AsBaCa₂P (P4mm, No. 99) was studied in PBEsol, where its atomic volume equals 35.0 Å³/atom. Within PET-MAD-S 1.6 (machine-learned potential), the calcium palladium gallium germanide CaPdGaGe (R3m, No. 160) is found to have a lowest q = 0 optical phonon frequency ν_opt (minus sign if imaginary) of 103.9 cm⁻¹. the silver lead iodide Ag₂PbI₄ (C2/m, No. 12) was studied in PBEsol, where its enthalpy of formation equals -0.53 eV/atom. ordered Mg₀.₂₅Cd₀.₅Zn₀.₂₅S (R3m, No. 160) was studied in r²SCAN, where its lowest q = 0 optical phonon frequency ν_opt (minus sign if imaginary) equals 35.46 cm⁻¹. CsAsN2 (Fd-3m) was studied in HSE06 (remark: doubtful: two programs disagree under PBEsol), where its atomic volume equals 16.6 Å³/atom. ordered RbAgSe₀.₅Te₀.₅ (P6̄m2, No. 187) was studied in PBEsol, where its C44 equals 12.36 GPa, its Poisson's ratio (Voigt–Reuss–Hill average) equals 0.272, its vL (polycrystal) equals 3.071 km s⁻¹, its shear sound speed (polycrystalline) equals 1.718 km s⁻¹ and its Debye temperature from elastic constants equals 181.1 K. intermetallic WCu₂Ni (I4/mmm, No. 139) was studied in r²SCAN, where its lowest q = 0 optical phonon frequency ν_opt (minus sign if imaginary) equals 154.6 cm⁻¹. the tungsten vanadium boride W₂VB₄ (Immm, No. 71) was studied in PBEsol, where its compression modulus equals 336 GPa. Mo4W5 (P-3m1) was studied in r2SCAN+SOC, where its atomic volume equals 15.8 Å³/atom. Within MACE-MPA-0 (machine-learned potential), the strontium iridium oxide SrIr₂O₆ (P3̄1m, No. 162) is found to have an atomic volume of 14.6 Å³/atom. CuO₈Te₂Y (P1̄, No. 2) was studied in PBEsol, where its crystallographic density Dx equals 6.026 g cm⁻³, its average distance from each atom to its closest neighbor equals 1.948 Å, its lattice parameter along the a axis equals 5.073 Å and its average Te-site bond length (6 nearest neighbors) equals 2.001 Å. Within MEAM (force field), Mn4Co3Ni (P4/mmm) is found to have an atomic volume of 11.4 Å³/atom. Within PET-MAD-S 1.6 (machine-learned potential), K₂SSnTe₂ (P3m1, No. 156) is found to have a C44 of 18.66 GPa, a Poisson's ratio (Voigt–Reuss–Hill average) of 0.372, a vL (polycrystal) of 2.993 km s⁻¹, a shear sound speed (polycrystalline) of 1.349 km s⁻¹ and a Debye temperature from elastic constants of 141.4 K. Bi₃Br₂ISr₆ (C2/m, No. 12) ((001) plane strained biaxially by +1.5%) was studied in r2SCAN+D3(BJ), where its computed minimum vertical band gap equals 1.204 eV. Within r2SCAN+D3(BJ)-ATM, intermetallic MgHf₂Ir₃ (P4/mmm, No. 123) is found to have an enthalpy of formation of -0.88 eV/atom. the magnesium zinc oxide Mg₆ZnO₇ (R3̄m, No. 166) was studied in DD-r2SCANH, where its computed electronic band gap equals 7.09 eV. Within PBEsol, CN₄TaV₄ (P3m1, No. 156) is found to have an atomic volume of 9.0 Å³/atom. Al5InAs6 (P-31m) (-1% uniaxial strain along [1-100]) was studied in SCAN, where its electronic DOS in a window of about ±0.4 eV centered on the Fermi energy equals 0.285 states/eV per atom. ordered Mg₀.₂₅Hg₀.₅Zn₀.₂₅Te (P4̄m2, No. 115) was studied in PET-OMat-S (machine-learned potential), where its enthalpy of formation equals -0.41 eV/atom. Within BEEF-vdW, AgAsNa₂Te₄ (I4̄, No. 82) (remark: without LO-TO splitting) is found to have a top zone-centre optical mode of 206 cm⁻¹. Within EAM (force field), intermetallic Ti₂CuPd₅ (I4/mmm, No. 139) ((001) plane strained biaxially by -1.2%) (remark: without LO-TO splitting) is found to have a top zone-centre optical mode of 272 cm⁻¹. Within GAM, intermetallic BaCuSn₂ (R3̄m, No. 166) is found to have an enthalpy of formation of -0.17 eV/atom. Within LDA, the nickel gallium oxide NiGaO₃ (P6₃/mmc, No. 194) ((112̄0) plane strained biaxially by -0.5%) is found to have a computed electronic band gap of 0.00 eV. intermetallic SrMgCu₂Ga₂ (P3̄m1, No. 164) was studied in r2SCAN+SOC, where its atomic volume equals 19.5 Å³/atom.